Simulation summary

Compound & Symmetry & System & Method & Remark & Result \\
\hline
Ba$_{2}$YO$_{3}$F & P4/nmm & rubidium at the barium position (5-fold site), 1 out of 8 & DFT-LDA & doubtful: it includes the strain energy of another functional's geometry & substitution energy E$_{sub}$ 4.16 eV \\
PtAuAgZn & P4mm & - & OFR2 & doubtful: it includes the strain energy of another functional's geometry & E$_{f}$ -0.25 eV per atom \\